## MgO:Be (rock salt, 2 Be_Mg in 16 f.u.), one quasi-random cell, (111) film at +2% biaxial strain, space group P1, pseudocubic axes a ≤ b ≤ c, single domain at 0 K and fixed strain
r2SCAN+rVV10 with PBEsol's Born charges and ε∞ results
remark: this method missed its lab check; r2SCAN+rVV10 misses the rise in permittivity seen in real (Be,Mg)O films
smallest principal value of the zero-frequency dielectric tensor: 9.77
second-largest principal static dielectric constant: 10.2
largest eigenvalue of the static dielectric tensor: 11.0

## the reaction Al(CH3)3* → Al(CH3)2* + CH3* on Al-terminated θ-CuAl2(001) precovered with 6.8 CH3 per nm², 1.46 nm² cell
rev-vdW-DF2 results
remark: this method missed its lab check on clean surfaces' barriers; the surface itself rearranges; the layer rearranges into a higher form than its reference, and a lower one may exist
ETS − EIS, with the adsorbed reactant as initial state: 1.05 eV
reverse barrier height, Eb,rev, from products at infinite separation on the surface: 0.48 eV
apparent activation energy relative to the gas-phase reactant: 0.54 eV

## amorphous In-Ga-Zn oxide (In:Ga:Zn = 4:1:1), O atom (bonded to 2 In and 1 Ga at 1.80 to 2.14 Å), defect-free, quenched sample 4
HSE06 on r2SCAN geometries results
remark: such values missed their lab check; a learned potential made the glass
oxygen-17 quadrupolar coupling C_Q: 5.11 MHz

## second transition state in the aqueous cleavage of the P-O bond of PO(OH)2-OPO(OH)2 (a cluster model of phosphosilicate glass) by HF, 3 further explicit waters, etchant at 1 mol/L, associative path; at this point: H transfer
B3LYP-D4/C-PCM results
internuclear distance of the scissile P–O bond to the leaving group: 1.779 Å
unsigned wavenumber of the imaginary mode: 827 1/cm

## amorphous phase of In-Ga-Zn-O with 3:1:1 cation stoichiometry, In atom (bonded to 5 O; to 6 O without the defect; 2.39 Å from the defect) at an O vacancy (charge +2; the missing O was bonded to 2 In, 1 Ga and 1 Zn; nearest metals Zn at 2.1 Å, In at 2.4 Å, Ga at 2.5 Å, In at 2.7 Å and Zn at 3.3 Å)
LAK on r2SCAN geometries results
remark: such values missed their lab check, which had only other elements; a learned potential made the glass; includes a lasting rearrangement of the glass
¹¹⁵In C_Q: -157 MHz

## gas-phase reaction Pt(MeCp)Me3 → PtMe3 + MeCp
PBE0-D3(BJ) results
d_min(Pt-C) to the leaving ligand in the reactant: 2.305 Å
max. Pt-C bond length, leaving ligand in reactant: 2.331 Å
total WMBO to the leaving ligand: 0.84
atoms-in-molecules (AIM) charge on the leaving ligand in the reactant: -0.17 e
non-ZPE-corrected dissociation energy to fragments in their unrelaxed geometries: 465 kJ/mol

## aqueous Si(OSiH3)3-OH + HF reaction (Si–O cleavage, SiO2 cluster model), extra explicit waters: 3, etchant: 1 M, mechanism: associative
PBE0-D3(BJ)/SMD//B3LYP-D4 results
remark: this method missed its lab check
activation free energy at 25 °C (largest rise from the reactants or any earlier minimum): 63.7 kJ/mol
log10(k_Eyring/s⁻¹) per bond at 25 °C with 1 mol/L etchant: 1.6

## rearranged form of fluorinated wurtzite ZnO(10-10), with F, after replacing 0.7 O per nm² by 2 F each, reaction O(surface) + F2(g) → 2 F(surface) + 1/2 O2(g), 1.34 nm² cell
HSE06//r2SCAN+rVV10 results
remark: not checked against measurements; a rebuilt layer, which a real surface needn't reach
average reaction energy from zero to this coverage: -4.50 eV

## amorphous HfO2 with 6.7 OH/nm², reaction O-H* + Ta(NMe2)5 → O-Ta(NMe2)4* + HNMe2 (first ligand exchange), surface supercell of 1.19 nm²
ωB97M-V//r2SCAN+rVV10 results
remark: not checked against measurements; one patch of a glass that a learned potential made
reaction energy after desorption of the gaseous product, relative to the separated reactants: -1.51 eV
reaction energy at the most stable site found, from separated reactants to separated products: -2.26 eV
product-complex energy relative to the separated reactants (products adsorbed, not yet desorbed): -1.92 eV
desorption energy of the gas-phase product: 0.40 eV

## the gas-phase dissociation ZnMe(O2CH) → Zn(O2CH) + CH3
PBE0-D3(BJ)//ωB97X-D3(BJ) results
remark: not checked against measurements
bond cleavage energy at 0 K: 3.03 eV

## antipolar orthorhombic (Pbca) Hf0.5Zr0.5O2 with Ge on 6.25% of the cation sites, clamped to the polar phase's (111) plane at -2% biaxial strain, in its own lowest orientation, one quasi-random Hf15Zr15Ge2O64 cell
HSE06 on r2SCAN+rVV10 geometries results
remark: not checked against measurements
highest occupied state relative to that of the polar Pca2_1 film (anion alignment): 0.09 eV
conduction-band-minimum shift from the polar Pca21 film's value, anion-aligned: -0.25 eV

## Mo3Si (space group Pm-3n), Si on Mo's site
PBEsol + dilute-defect thermodynamics results
remark: not checked against measurements
low-temperature effective formation energy at exact stoichiometry: 1.86 eV

## amorphous InGaZnO4 (cooled at 270 K/ps), O atom (bonded to 3 In; to 3 In and 1 Zn without the defect; 3.18 Å from the defect) at interstitial H (charge -1; as a hydroxyl; nearest metals Ga at 2.5 Å, In at 2.7 Å, Zn at 3.0 Å, In at 3.4 Å and In at 3.5 Å)
HSE06 on r2SCAN geometries results
remark: such values missed their lab check; a learned potential made the glass; it may ionize in a larger cell; metals trap two of the electrons, and in HSE06 such forms are almost never as stable as charge +1
oxygen-17 quadrupolar coupling C_Q: 3.52 MHz

## SiCl4 adsorbed on bare tetragonal SrTiO3(001), TiO2-ended, coverage 0.83 per nm², intact
rev-vdW-DF2//r2SCAN+rVV10 results
remark: not checked against measurements; the real surface's reconstruction is left out; at best metastable, as a reacted form is lower in r2SCAN+rVV10
adsorption energy (negative if bound): -1.85 eV

## an adlayer of NH2 on Si-terminated TiSi(210) (axes b < c < a), 0.97 nm² cell
RPBE//rev-vdW-DF2 results
remark: not checked against measurements; the surface itself rearranges; at best metastable in rev-vdW-DF2
average formation energy per adsorbate at a coverage of 14.4 nm⁻², relative to gas-phase NH3 and H2: 0.45 eV

## C2H3N4⁻ dissolved in water, singlet; ligand, in any protonation state: 3-amino-1,2,4-triazole
B3LYP-D4/C-PCM with 12 explicit outer waters results
mean number of H-bonds donated by the solute to the outer waters: 1.7
mean H-bond count with outer waters (solute as acceptor): 5.3